Simulation summary

Within r²SCAN+rVV10//rev-vdW-DF2, the net reaction RuO4(gas) + 4 HCHO(gas) → Ru(solid) + 4 CO2(gas) + 4 H2(gas) (remark: this method missed its lab check, putting depositions too far uphill) is found to have a ΔE_elec of reaction of -8.33 eV, a free energy of reaction, ΔGr, at 200 °C and a partial pressure of 1 bar for each gas of -10.12 eV, a free energy of reaction, ΔGr, at 300 °C and a partial pressure of 1 bar for each gas of -10.41 eV and a free energy of reaction, ΔGr, at 400 °C and a partial pressure of 1 bar for each gas of -10.71 eV.
Within RPBE//rev-vdW-DF2, the surface reaction SiCl4* → SiCl3* + Cl* on the Si-terminated PtSi(011) surface (axes b < a < c) (remark: the reactant is unbound in this method, so this means little) is found to have an activation barrier relative to the adsorbed reactant of 0.79 eV.
hexagonal NiSb (monocrystalline with (11-20) top facet, current flow along [0001], zero surface specularity) was studied in r²SCAN + a Boltzmann size-effect model (remark: not checked against measurements; its bulk resistivity comes from a calculation that missed its lab check), where its 295 K resistivity of a square nanowire, 5 nm × 5 nm cross-section equals 34.6 μΩ-cm, its 295 K resistivity of a square nanowire, 10 nm × 10 nm cross-section equals 22.3 μΩ-cm and its 295 K resistivity of a square nanowire, 20 nm × 20 nm cross-section equals 15.6 μΩ-cm.
Within rev-vdW-DF2, the surface reaction CH3CH(C)NCHCNC(CH2)CH2* + O* ⟶ CH3CH(C)NCHCNC(CH)CH2* + OH* on the Ni(111) slab is found to have a carbon-hydrogen distance in the activated complex (bond being broken) of 1.54 Å, a d(H–O) at the transition state for the incipient bond of 1.20 Å, a magnitude of the TS imaginary frequency with the slab atoms held fixed of 1499 1/cm, a net charge on the adsorbate at the saddle point (Bader partitioning) of -2.05 e and a ΔZPE‡ (forward) of -0.19 eV.